DFT results

Within PBEsol, Hf3ZrN4 (Pm-3m) is found to have a compression modulus of 282 GPa.